Simulation summary

Si–Cd pair (neutral atoms, isolated), lowest electronic state found, relative to the separate atoms by scalar-relativistic LDA (remark: not checked against measurements) → pair potential V(r) at r = 1.8 Å 2.299 eV, pair potential V(r) at r = 2 Å -0.011 eV, pair potential V(r) at r = 2.2 Å -0.963 eV, pair potential V(r) at r = 2.4 Å -1.246 eV
Ag–Sn pair (neutral atoms, isolated), lowest electronic state found, relative to the separate atoms by scalar-relativistic ωB97M-V (remark: not checked against measurements) → pair potential V(r) at r = 0.8 Å 656.3 eV, pair potential V(r) at r = 0.9 Å 413.2 eV, pair potential V(r) at r = 1 Å 267.3 eV, pair potential V(r) at r = 1.1 Å 175.4 eV, pair potential V(r) at r = 1.2 Å 113.9 eV, pair potential V(r) at r = 1.3 Å 72.87 eV
Zn–Te pair (neutral atoms, isolated), lowest electronic state found, relative to the separate atoms by scalar-relativistic r2SCAN (remark: not checked against measurements) → pair potential V(r) at r = 1.3 Å 41.03 eV, pair potential V(r) at r = 1.4 Å 26.13 eV, pair potential V(r) at r = 1.5 Å 16.45 eV, pair potential V(r) at r = 1.6 Å 10.07 eV, pair potential V(r) at r = 1.8 Å 3.079 eV, pair potential V(r) at r = 2 Å 0.170 eV
Ba–Pb pair (neutral atoms, isolated), lowest electronic state found, relative to the separate atoms by scalar-relativistic PBE0 (remark: not checked against measurements) → pair potential V(r) at r = 0.4 Å 9520.7 eV, pair potential V(r) at r = 0.45 Å 6704.5 eV, pair potential V(r) at r = 0.5 Å 4878.5 eV, pair potential V(r) at r = 0.6 Å 2709.2 eV, pair potential V(r) at r = 0.7 Å 1579.3 eV, pair potential V(r) at r = 0.8 Å 971.3 eV